rhombohedral Cu₃ScSe₃ [R-3, No. 148]
functional: hybrid DFT (HSE06)
computed bandgap: 1.6 eV

PbZrS3 [Pnma]
functional: r²SCAN+rVV10
mass density: 5.65 g/cm^3
crystal binding energy relative to isolated atoms: 4.99 eV/atom